Simulation summary

Crystal, Case, Method, Remark, "Log10 of the net rate per site in s⁻¹, ignoring competing reactions (150 °C)", "Log10 of the net rate per site in s⁻¹, ignoring competing reactions (250 °C)", "Log10 of the net rate per site in s⁻¹, ignoring competing reactions (350 °C)"
a-Si3N4 with 4.3 NH2/nm² and 4.3 NH/nm², "reaction [C11H19O2]* + Mo(CO)6 → [C11H19O2]Mo(CO)5* + CO at a full inhibitor layer of 2,2,6,6-tetramethyl-3,5-heptanedione (enol) (bound by Hthd + NH2* → C11H19O2* + NH3; 1.7 per nm²), less one molecule per cell,, surface cell area 1.16 nm², p = 10 Pa", transition-state theory on optB88-vdW//r2SCAN+rVV10, not checked against measurements; its edge-sharing tetrahedra may be unusually reactive; one patch of a glass that a learned potential made; the reference layer relaxed to a lower form; the slab has a lower form; with estimated vibrations, -10.2, -8.3, -7.0
bare Ru(0001), "reaction [C5H6O2]H* + Ru(EtCp)(dmpd) → [C5H6O2]Ru(EtCp)* + Hdmpd (Ru(EtCp)(dmpd) = (2,4-dimethylpentadienyl)(ethylcyclopentadienyl)ruthenium) at a full inhibitor layer of acetylacetone (enol) (bound by Hacac → C5H7O2* + ½ H2; 2.5 per nm²), 1.57 nm² cell, gas at 10 Pa", transition-state theory on r2SCAN+rVV10, "not checked against measurements; from a constrained structure, not a true saddle; the top may be a constrained point on the way into the layer; with estimated vibrations", -14.2, -11.7, -10.0
OH-terminated amorphous SiO2 (4.1 OH nm⁻²), "reaction O-H* + RuO4 → O-RuO3(OH)* at a full inhibitor layer of butyltrihydroxysilane (bound by Si(nBu)(OH)3 + H* → SiC4H11O2* + H2O; 2.8 per nm²), less one molecule per cell,, surface cell area 1.45 nm², p = 10 Pa", transition-state theory on HSE06-D3(BJ)//r2SCAN+rVV10, "not checked against measurements; one patch of a glass that a learned potential made; the product can fall back, so it assumes a further step that takes 1 s; the slab has a lower form; with estimated vibrations", -20.0, -18.5, -17.5
clean W(110), "reaction SiH3(NSi2H6) → SiH2(NSi2H6)* + H* at a full inhibitor layer of aniline (bound by aniline → C6H6N* + ½ H2; 2.0 per nm²), less one molecule per cell,, surface cell area 1.48 nm², p = 10 Pa", transition-state theory on optB88-vdW//r2SCAN+rVV10, not checked against measurements; assumes that the H is carried off; with estimated vibrations, 4.4, 4.3, 4.3